Q: What does HSE06 on r²SCAN geometries give for a Ga atom (bonded to 4 O; 3.69 Å from the defect) at an O vacancy holding one H (charge -1; as H on metal; the missing O was bonded to 2 Ga and 1 Zn; nearest metals Ga at 1.6 Å, Ga at 1.7 Å, Zn at 2.1 Å, Zn at 2.6 Å and Zn at 3.5 Å) in amorphous gallium-zinc oxide (1:2 Ga:Zn) (remark: such values missed their lab check; a learned potential made the glass; metals trap two of the electrons, and in HSE06 such forms are almost never as stable as charge +1)?
A: The ⁷¹Ga NMR quadrupolar coupling parameter C_Q is 20.7 MHz.

Q: What does PBE0-D3(BJ)//ωB97X-D3(BJ) give for the gas-phase dissociative ionization e⁻ + AcOtBu → OtBu + CH3CO⁺ + 2 e⁻ (parent molecule: tert-butyl acetate)?
A: The thermochemical threshold at 0 K is 11.13 eV.